First-principles data

Formula, Case, Theory, Remark, "Infrared intensity I_⊥ (per cell, field perpendicular to the surface plane) [km/mol]"
(101) surface of α-cristobalite SiO2 with 4.9 Q³ silanols/nm², "band of the O-H stretch of hydrogen-bonded OH bonded to Si (one mode per cell) at the reacting site after the step O-H* + HfCl4 → O-HfCl3* + HCl, 1.6 nm² cell", PBEsol, not checked against measurements; the product may have lower forms, 130